PBE gives ilmenite sodium bismuthate(V) (at a pressure of 1.5 GPa) a ΔV/V of -2.699 %.